| Crystal | Symmetry | Case | Theory | Remark | Result |
|---|---|---|---|---|---|
| SiO₂(101) (α-cristobalite, single SiOH: 4.9 nm⁻²) | - | F atom (in ClF2; bonded to Cl; F-Cl 1.77 Å) of reacted ClF3 (split into ClF2HO (with OH from the slab, with no bond to the surface) and F (on Si)), coverage 0.61 × 10¹⁴ cm⁻² | r2SCAN ΔSCF on r2SCAN+rVV10 geometries | not checked against measurements; other products may be lower | F 1s chemical shift referenced to gas-phase ClF₃, mean of 3 F bonded to Cl -3.39 eV; initial-state F 1s core-level shift vs. F bonded to Cl in gas-phase ClF₃, averaged over 3 such atoms -2.39 eV; core-hole screening (final-state) term of the F 1s shift relative to F bonded to Cl in gaseous ClF₃, a 3-atom average -1.00 eV |
| bare Pt(111) | - | ordered monolayer of the phosphonic acid C18H39O3P (R-PO(OH)2 → RPO3H* + ½ H2, R = octadecyl), 5 molecules per nm², 1 per cell | BEEF-vdW on rev-vdW-DF2 geometries | this kind of calculation missed its lab check; such changes were mostly too negative; includes a rearrangement of the surface | work function shift ΔΦ on coating -2.15 eV |
| intergranular diffusion of Ta along the Σ5 (210)[001] symmetrical tilt boundary in fcc Rh | - | - | r2SCAN | this method missed its lab check | total activation energy for diffusion along [001] 2.24 eV; total activation energy for diffusion along [12̄0] 2.48 eV; activation energy in the easiest direction minus the bulk value -1.47 eV; activation energy of the triple product sδD_gb minus that of bulk diffusion (easiest direction) -1.56 eV |
| single N atom on free-standing nanoporous graphene (one hexagon of six C atoms removed, 6 pore-edge atoms substituted by O) | - | - | HSE06-D3(BJ) on r2SCAN+rVV10 geometries | r2SCAN+rVV10 missed the one such barrier measured; bonds of the sheet break open; partly strain, at r2SCAN+rVV10's lattice constant | saddle-point energy for passage through the sheet relative to the isolated atom -1.53 eV; energy relative to ½ N₂ at the transition state for passing through 3.34 eV; transition-state energy for passing through, relative to an adatom on the pristine sheet -1.12 eV |
| an O vacancy in amorphous Ga-Zn oxide (Ga:Zn = 1:5) | - | mean over samples | HSE06 (relaxed in HSE06) + transition-state theory with r2SCAN prefactors | a learned potential made the glass; not checked against measurements | log₁₀(D / cm² s⁻¹) in charge state +2 at 100 °C -22.5 |
| amorphous GaZnO_x (Ga/Zn = 1/2) | - | Ga atom (bonded to 4 O; 3.44 Å from the defect) at interstitial H (charge -1; as H on metal; nearest metals Ga at 1.6 Å, Ga at 2.4 Å, Zn at 3.0 Å, Zn at 3.2 Å and Zn at 3.3 Å) | LAK on r2SCAN geometries | such values missed their lab check; a learned potential made the glass; usually not the lowest form at this charge; includes a lasting rearrangement of the glass | NQCC C_Q for Ga-71 27.6 MHz |
| single nickel solute atom on a substitutional site 0.3 Å below the (101̄1) surface of ruthenium | - | - | rev-vdW-DF2 | - | height of the nickel atom over the uppermost atoms of the pristine surface -0.36 Å; displacement Δr of Ni from its nominal lattice site 0.07 Å; Ni–Ru nearest-neighbour distance 2.59 Å; net charge on nickel (Bader partitioning) -0.03 e; maximum displacement of the host atoms 0.05 Å |
| amorphous InZnO_x (In/Zn = 1/5) | - | O atom (bonded to 1 In and 3 Zn; 3.55 Å from the defect) at interstitial H (charge -1; as a hydroxyl; nearest metals Zn at 2.4 Å, Zn at 2.4 Å, Zn at 2.5 Å, Zn at 2.6 Å and Zn at 2.6 Å) | LAK on r2SCAN geometries | such values missed their lab check; a learned potential made the glass; it may ionize in a larger cell; metals trap two of the electrons, and in HSE06 such forms are almost never as stable as charge +1; includes a lasting rearrangement of the glass | ¹⁷O quadrupole coupling C_Q (eQV_zz/h) 2.46 MHz |
| HfO₂ | Pca2₁, orthorhombic | carbon substitutional on oxygen, O sublattice position coordinated by 3 Hf atoms, mean separation 2.10 Å, total spin magnetization 1 μB (charge state +1), 0 μB (charge state 0), metastable state of the +1 defect | HSE06 + one-dimensional multiphonon theory | from an extrapolated curve; depends on where the coupling is taken; such values missed their lab check badly, and real capture can be far faster | hole capture cross-section σ_p at 300 K via direct multiphonon emission, defect charge q = 0 before capture 5.5e-23 cm²; hole capture cross-section σ_p at 150 K via direct multiphonon emission, defect charge q = 0 before capture 2.1e-24 cm²; hole capture cross-section σ_p at 450 K via direct multiphonon emission, defect charge q = 0 before capture 1.2e-21 cm²; nonradiative hole capture coefficient at 300 K, direct multiphonon emission, for a centre initially in charge state 0 3.4e-16 cm³/s; local Arrhenius activation energy of the cross-section for capturing a hole at charge 0, near 300 K 0.17 eV |
| the gas-phase dissociation RuH(hfac)(CO)2⁻ → Ru(hfac)(CO)2 + H⁻ | - | hfac: hexafluoroacetylacetonato | ωB97M-V//ωB97X-D3(BJ) | not checked against measurements | energy change on dissociation at 0 K 3.86 eV |
| amorphous InGaO_x (In/Ga = 1/1) | - | O atom (bonded to 2 In and 1 Ga; 3.99 Å from the defect) at interstitial H (charge +1; as a hydroxyl; nearest metals In at 2.4 Å, Ga at 2.4 Å, Ga at 2.5 Å, In at 2.6 Å and In at 3.8 Å) | r2SCAN | not checked against measurements; a learned potential made the glass; without the cell's charged background, about 0.2 eV higher per unit of positive charge; with the core hole its sign may differ | ΔE_B(O 1s, initial state) with respect to the pristine-film O average 0.57 eV; initial-state ΔBE(O 1s) vs. the same atom without the defect 0.04 eV |
| reaction Zr(CH3O)(MeCp)2* → Zr(MeCp)2* + CH3O* on Al-terminated D023-ZrAl3(110) | - | - | r2SCAN+rVV10//rev-vdW-DF2 | this method puts whole depositions too far uphill | ΔE_rxn (species adsorbed separately) 0.01 eV |
| monoclinic ZrO₂ | - | platinum substitutional on zirconium, charge -1, spin 1/2, about C1 symmetry, nucleus: O with 1 Pt at 1.98 Å and 2 Zr at 2.02 to 2.15 Å, 1.98 Å from the atom with the most spin | DD-PBE0 on HSE06 geometries | this charge is never the stable one | isotropic ¹⁷O hyperfine constant A_iso -7.86 MHz; electron–nuclear dipolar coupling constant T for ¹⁷O (A∥ = A_iso + 2T) -2.16 MHz; e²qQ/h for ¹⁷O -5.68 MHz; spin-up minus spin-down electron count in the atom's Voronoi cell 0.011 electrons |
| fluorinated anatase TiO₂(101) bearing F at 5.2 terminal and 5.2 bridging sites per nm² | - | O atom (bonded to C, and to Ti of the surface) of intact adsorbed acetylacetone (enol), coverage 0.86 × 10¹⁴ cm⁻² | r2SCAN+rVV10 | a bond of the surface opens | O–C bond length 1.26 Å; O–Ti bond length to the surface 2.05 Å; height above the topmost non-hydrogen atom of the adsorbate-free surface 0.5 Å |
| wurtzite AlN | P63mc | Mg on Al's site next to Y on Al's site, charge 0, spin 1/2, about Cs symmetry, nucleus: N with 4 Al at 1.85 to 1.91 Å, 2.8 Å from the atom with the most spin, mean of 2 alike | r2SCAN on HSE06 geometries | - | ¹⁴N nuclear quadrupole coupling constant 0.14 MHz; spin-up minus spin-down electron count in the atom's Voronoi cell 0.046 electrons |
| amorphous InGaZnO₄ with 6.9 OH/nm² | - | band of the In-O stretch of O bonded to two Ga and In (mixed with the Ga-O stretch of O bonded to two Ga and In; skeletal bend at Ga bonded to five O; one mode per cell) at the reacting site before the step O-GaMe2* + H2O → O-GaMe(OH)* + CH4 (earlier: GaMe3 binds at O-H and loses Me as CH4), supercell cross-section 1.2 nm² | PBEsol | such values missed their lab check in r2SCAN+rVV10; one small patch, and a learned potential made the glass; noisy force constants | harmonic vibrational wavenumber ν̃ 641 1/cm |
| N on O's site in amorphous In-Ga-Zn oxide (In:Ga:Zn = 3:1:1) | - | at an O site originally bonded to Zn at 1.92 Å, In at 2.06 Å, In at 2.08 Å | r2SCAN | a learned potential made the glass; not checked against measurements, and a related check on crystals missed; a single hole may be bound too weakly; one site in one model; includes a lasting rearrangement of the glass | effective correlation energy U -0.14 eV |
| α-Al2O3 | R-3c | Hf on Al's site next to a vacancy of O, charge -2, spin 1/2, about C1 symmetry, nucleus: Al with 6 O at 1.79 to 2.00 Å, 3.0 Å from the atom with the most spin | HSE06 | the isotropic part lacks core polarization | isotropic hyperfine parameter a for ²⁷Al 25.7 MHz; ²⁷Al anisotropic hyperfine constant b (A∥ = a + 2b) 0.89 MHz |
| non-crystalline In–Ga–Zn oxide with [In]:[Ga]:[Zn] = 2:3:1 | - | O atom (bonded to 1 In, 1 Ga and 1 Zn at 1.84 to 2.07 Å), defect-free quenched configuration #4 | r2SCAN with semicore states | such values missed their lab check; a learned potential made the glass | ¹⁷O quadrupole coupling C_Q (eQV_zz/h) 5.25 MHz |
| non-crystalline In–Ga–Zn oxide with [In]:[Ga]:[Zn] = 1:4:1 | - | Ga atom (bonded to 5 O at 1.86 to 2.02 Å), defect-free quenched configuration #7 | r2SCAN with semicore states | such values missed their lab check; a learned potential made the glass | NQCC C_Q for Ga-71 12.1 MHz |
| (110) surface of GaAs with one OH group bonded to each outermost gallium and one hydrogen atom to each outermost arsenic | - | band of the O-H stretch of OH bonded to Ga (5 modes per cell) at the reacting site before the step O-H* + MoO2Cl2 → O-MoO2Cl* + HCl, supercell cross-section 1.4 nm² | PBEsol | - | harmonic vibrational frequency (intensity-weighted average) 3680 1/cm |
| TiSi2 | Fddd | added P atom, having taken the site of one Si, which it pushed off, with a the shortest axis and c the longest | r2SCAN | not checked against measurements; a lower pair with a displaced host atom isn't counted; a host atom left its site as it relaxed; probably only metastable against splitting into two defects | formation energy relative to the most stable P site in the extreme Ti-rich limit, where a native defect has zero formation energy 3.32 eV; formation energy relative to the most stable P site in the extreme Si-rich limit, where a native defect has zero formation energy 1.49 eV; relative formation energy of P (most stable site = 0) at chemical potentials midway between the two limits 2.41 eV |
| 4H-SiC | - | carbon vacancy paired with a vanadium substitutional on silicon, 4H polytype, charge -2, spin 1/2, on the hexagonal site of C and the quasi-cubic site of Si, about Cs symmetry, nucleus: V with 3 C at 2.12 to 2.26 Å and 3 Si at 2.49 to 2.59 Å, part of the defect and with the most spin | HSE06 | transition-metal guests' couplings missed their lab check; the orbital term is left out, and may be large | isotropic ⁵¹V hyperfine coupling constant -95.1 MHz; ⁵¹V anisotropic hyperfine coupling constant b (A_∥ = A_iso + 2b) -70.3 MHz |
| Ge | - | interstitial hydrogen paired with silicon at a substitutional site, at the measured lattice, charge 0, spin 1/2, about C3v symmetry, nucleus: Ge with 4 Ge at 2.44 to 2.45 Å, 7.66 Å from the atom with the most spin, mean of 3 alike | PBEsol on HSE06 geometries | this charge is never the stable one; probably depends on the cell's size | spin-up minus spin-down electron count in the atom's Voronoi cell 0.007 electrons |